First-principles data

formula; case; theory; remark; 0 K thermochemical threshold energy [eV]
gas-phase dissociative electron attachment e⁻ + Se(NH2)(NEtMe) → Se(NEtMe)⁻ + NH2; -; CCSD(T)//ωB97X-D3(BJ); not checked against measurements; 0.69
gas-phase dissociative ionization e⁻ + Mg(OMe) → Mg⁺ + OCH3 + 2 e⁻; -; ωB97M-V//ωB97X-D3(BJ); not checked against measurements; 9.92
dissociative electron capture by gaseous TaF4(NH2) to give TaF3(NH2)⁻ and atomic fluorine; -; r2SCAN-D4//ωB97X-D3(BJ); not checked against measurements; 5.13
electron-impact fragmentation of ZrCl3(OAc) gas into the positive ion ZrCl3⁺ and the negative ion OAc⁻; -; r2SCAN-D4//ωB97X-D3(BJ); not checked against measurements; 9.92
gas-phase dissociative electron attachment e⁻ + NsBu2 → CH3CHNCH(CH3)CH2CH3 + C2H5⁻; parent molecule: di-sec-butylaminyl radical; r2SCAN-D4//ωB97X-D3(BJ); not checked against measurements; 1.17
gas-phase dissociative ionization e⁻ + ZnEt(iPr) → ZnEt⁺ + iPr + 2 e⁻; -; r2SCAN-D4//ωB97X-D3(BJ); not checked against measurements; 9.42
dissociative electron capture by gaseous PdH2 to give PdH⁻ and atomic hydrogen; -; CCSD(T)//ωB97X-D3(BJ); "not checked against measurements; a species has a lower, rearranged form"; -0.24
the gas-phase ion-pair formation e⁻ + Si(CF3)Cl2 → SiCl2⁺ + CF3⁻ + e⁻; -; PBE0-D3(BJ)//ωB97X-D3(BJ); not checked against measurements; 9.70
dissociative electron ionisation of an isolated AlH2(NCO) molecule into AlH2⁺, neutral NCO and 2 outgoing electrons; -; PBE0-D3(BJ)//ωB97X-D3(BJ); not checked against measurements; 12.41
gas-phase dissociative ionization e⁻ + MoCl(PMe3)2 → MoCl(PMe3)⁺ + PMe3 + 2 e⁻; -; r2SCAN-D4//ωB97X-D3(BJ); not checked against measurements; 7.36
the gas-phase ion-pair formation e⁻ + PH(SiH3) → P(SiH3)⁺ (rearranged) + H⁻ + e⁻; -; CCSD(T)//ωB97X-D3(BJ); not checked against measurements; 10.58
gas-phase dissociative ionization e⁻ + AlMe2(NH2) → AlMe2⁺ + NH2 + 2 e⁻; -; CCSD(T)//ωB97X-D3(BJ); not checked against measurements; 10.88
the gas-phase dissociative ionization e⁻ + MeCHO → CH3CO + H⁺ + 2 e⁻; parent molecule: acetaldehyde; CCSD(T)//ωB97X-D3(BJ); -; 17.38
dissociative electron capture by gaseous NFBr to give NF⁻ and atomic bromine; -; B2GP-PLYP-D3(BJ)//ωB97X-D3(BJ); not checked against measurements; 1.18
gas-phase dissociative electron attachment e⁻ + Ru(allyl)I(CO) → RuI(CO) + allyl⁻; -; r2SCAN-D4//ωB97X-D3(BJ); "not checked against measurements; a ground state's spin is unsure"; 3.02
the gas-phase dissociative electron attachment e⁻ + Hf(MeCp)(NMe2)2 → Hf(MeCp)(NMe2) + NMe2⁻; -; B2GP-PLYP-D3(BJ)//ωB97X-D3(BJ); "not checked against measurements; a ground state's spin is unsure"; 3.62